First-principles data

Task: estimate the r2SCAN result for a Nb₂WMoC₄(11-20) slab (space group P3m1, No. 156) (7.4 Å film).
Answer: mean NN distance 2.116 Å, geometric slab thickness excluding atomic radii 5.960 Å and closest atom–atom distance 2.005 Å

Q: What does PBEsol give for a neutral C-site vacancy (VC) (next to 1 Hf and 5 Ti) in HfTi₄C₅ (space group I4/m, No. 87) (40-atom cell)?
A: The DOS near E_F (about ±0.4 eV) is 0.199 states/eV per atom.

Task: estimate the r2SCAN result for MgPd5Zn2 (space group I4/mmm).
Answer: lattice parameter along the a axis 4.111 Å and lattice parameter c 13.81 Å

Q: What does HSE06 give for the (100) surface of Ti2RuSi2 (space group P4/mbm) (6.1 Å film)?
A: The theoretical band gap E_g is 0.00 eV.

Q: What does SOGGA give for the neutral H interstitial (Hᵢ) in Sn₂Si₃ (space group Cm, No. 8) (30-atom cell, Si-rich) (remark: doubtful: it includes the strain energy of another functional's geometry)?
A: The formation energy is 0.82 eV.

Q: What does HSE06 give for a neutral Pt-site vacancy (VPt) in Pt₂Au₁₃ (space group P-1, No. 2) (30-atom cell)?
A: The DOS near E_F (about ±0.4 eV) is 0.241 states/eV per atom.

Q: What does HISS+SOC give for a (010) slab of MgHgS₂ (about 9 Å thick (on the ordered crystal's own axes), with Pb for the outermost Hg)?
A: The E_vac − E_CBM is 4.58 eV.

Q: What does PBEsol give for the (010) surface of CsAsH (space group C2/m) (14.1 Å film)?
A: The surface energy γ is 0.39 J/m2.